DFT results

compound; space group; case; method; remark; result
amorphous In-Ga-Zn oxide (In:Ga:Zn = 1:1:4); -; "Zn atom (neighbours O at 1.96, 1.97, 1.99 and 2.06 Å; nearest metal Zn at 3.03 Å; 4.07 Å from the defect) at an O vacancy (charge +1; the missing O was bonded to 1 In, 1 Ga and 1 Zn; nearest metals In at 1.9 Å, Zn at 2.2 Å, Ga at 2.8 Å, Zn at 3.1 Å and Zn at 3.3 Å)"; r²SCAN; "a learned potential made the glass; it may ionize in a larger cell; this form is never the stable one in HSE06"; "net s spin on the atom (in its PAW sphere) 0.005 electrons; net p spin on the atom (in its PAW sphere) 0.002 electrons; net d spin on the atom (in its PAW sphere) -0.001 electrons"
fourth transition state in the aqueous cleavage of the Si-Sn bond of SiH2(OH)-SnH3 (a cluster model of SiGeSn) by HF; -; "3 further explicit waters, etchant at 1 mol/L, associative path; at this point: H transfer"; B3LYP-D4/C-PCM; -; "Si-Sn distance (bond to the leaving group) 4.334 Å; magnitude of the imaginary frequency 1268 cm-1"
Si3Ge (P-4m2) with Al on 4.17% of the Si sites (1.5×10²¹ cm⁻³); -; ordered alloy, periodic array of neutral dopants, site beside 2 Si and 2 Ge, at the undoped r2SCAN lattice, site symmetry mm2, no spin-orbit coupling; TASK on r²SCAN geometries; "the same calculation in HSE06 missed its lab check; another form is close in energy, and other methods may prefer it"; computed change in the band gap on doping (between the host-like band edges) -0.092 eV
hydroxylated hexagonal La2O3(0001), with 10.0 OH per nm²; -; "Zr atom (in C9H17N2Zr; bonded to 2 N and 5 C, and to 2 O of the surface) of the adsorbed product of the step O-H* + ZrCp(NMe2)3 → O-Zr(C5H5)(NMe2)2* + HNMe2, coverage 0.83 per nm²"; PBEsol ΔSCF on r²SCAN+rVV10 geometries; "not checked against measurements; one of several forms of this termination; the surface is metastable, as it has a lower form; the product may have lower forms; a little less sure, as it converged slowly; less sure for a transition metal in a compound"; core-level Zr 3d5/2 binding-energy shift (relative to Zr bonded to 3 N and 5 C in gaseous ZrCp(NMe2)3) -1.02 eV
the gas-phase dissociative ionization e⁻ + SiPh → Si + Ph⁺ + 2 e⁻; -; -; PBE0-D3(BJ)//ωB97X-D3(BJ); not checked against measurements; thermochemical threshold energy at 0 K 11.78 eV
the Si vacancy on Os/Si-terminated CsCl-type OsSi(110); -; ideal cut; RPBE; "not checked against measurements; this ideal face wouldn't be stable in equilibrium"; effective formation energy (against the bulk, stoichiometric crystal at 300 °C) 2.35 eV
removal of one hydrogen atom from an isolated RuO2H molecule to leave RuO2; -; -; r²SCAN-D4//ωB97X-D3(BJ); not checked against measurements; bond dissociation energy at 0 K 3.06 eV
lead zirconate titanate 50/50; R3m, no. 160; Mo_{i}; r²SCAN with HSE06 band edges; "a lower state may be missing; less sure for a partly filled d or f shell; the host's gap is unsure"; "transition level above valence band (+3/+2) 2.42 eV; transition level below conduction band (+3/+2) 1.46 eV; transition level above valence band (+2/+1) 2.68 eV; transition level below conduction band (+2/+1) 1.20 eV; transition level above valence band (+1/0) 3.06 eV; transition level below conduction band (+1/0) 0.82 eV"
elementary step chain-C6* → CCCC* + C2* over Ir(211); -; chain-C6: a chain of bare carbon atoms; harmonic transition-state theory on r²SCAN+rVV10//rev-vdW-DF2; the same calculation in rev-vdW-DF2 missed its lab check on barriers; "log10 of the forward rate constant in s⁻¹ (200 °C) -1.4; log10 of the forward rate constant in s⁻¹ (300 °C) 1.3; log10 of the forward rate constant in s⁻¹ (400 °C) 3.2; log10 of the backward rate constant in s⁻¹ (300 °C, per site at unit coverages) -7.8"
hydroxyl-terminated α-Al2O3(0001) at a bridging OH coverage of 15.3 nm⁻²; -; "surface O atom (bonded to 2 Al, and to Hf of the adsorbate; accepting an H bond from O; level with the adsorbate-free surface's top heavy atom) beside the adsorbed product of the step O-H* + HfI4 → O-HfI3* + HI, areal coverage of 0.73 per square nanometer"; PBEsol ΔSCF on r²SCAN+rVV10 geometries; "its lab check passed, but had no case like this; the product may have lower forms"; "core-level O 1s binding energy (from the vacuum level of the adsorbate-free surface, calibrated to one measured line) 534.25 eV; core-level O 1s binding-energy shift (relative to the substrate's own line) -0.09 eV"
gaseous Zn(OMe)2; -; name: dimethoxozinc; ωB97M-V without VV10//ωB97X-D3(BJ); not checked against measurements; mean static electronic polarizability 8.56 Å³
a-InGaZnO4 (6.9 OH/nm²); -; "reaction O-H* + Ru(tmm)(CO)3 → O-Ru(CO)3(tmm·H)* (Ru(tmm)(CO)3 = tricarbonyl(trimethylenemethane)ruthenium) at a full inhibitor layer of (dimethylamino)trimethylsilane (bound by SiMe3(NMe2) + H* → SiC3H9* + C2H7N; 3.4 per nm²), less one molecule per cell,, 1.16 nm² surface unit cell, gas-phase pressure of 10 Pa"; transition-state theory on optB88-vdW//r²SCAN+rVV10; "not checked against measurements; from a constrained structure, not a true saddle; one patch of a glass that a learned potential made; the product can fall back, so it assumes a further step that takes 1 s; the slab has a lower form; the true top may be higher; with estimated vibrations"; "log10 of the net rate per site in s⁻¹, ignoring competing reactions (150 °C) -27.5; log10 of the net rate per site in s⁻¹, ignoring competing reactions (250 °C) -24.9; log10 of the net rate per site in s⁻¹, ignoring competing reactions (350 °C) -23.1"